First-principles data

According to r²SCAN, 2 H added to a regular As-As bond near the interface of Al2O3 on the As-terminated (001) face of In0.5Ga0.5As (1.2 Å inside In0.5Ga0.5As from interface 2, where its bottom As-terminated (001) surface meets Al2O3) (remark: one site in one model; a lower state of another sort isn't counted; not checked against measurements) has an energy change upon passivation, with atoms supplied by or released as H2 molecules and the Fermi energy at the center of the In0.5Ga0.5As bandgap (negative when exothermic) of -0.52 eV.